## CuPS (Pnma)
r2SCAN+rVV10 results
total magnetic moment per atom: 0.00 Bohr magnetons per atom

## (011) Cu2GeTe3 surface (Imm2, No. 44)
r²SCAN results
surface formation energy: 0.40 J m-2

## Co4MnNb (F-43m, No. 216)
r²SCAN results
total magnetic moment per atom: 1.55 Bohr magnetons per atom

## (40-1) MoIrNbS7 surface (C2/m, No. 12)
r2SCAN+D4 results
E_vac − EF: 5.87 eV